First-principles data

r2SCAN+rVV10 predicts that orthorhombic Cs₇TaAs₄ (cesium tantalum arsenide) (Pmn2₁) has a Ta-site Vzz of -4.21 ×10²¹ V/m², a tantalum electric field gradient (EFG) asymmetry parameter of 0.94, a size of the Ta NMR quadrupolar coupling CQ of 322 MHz and a highest nuclear quadrupole resonance frequency of tantalum of 62.5 MHz.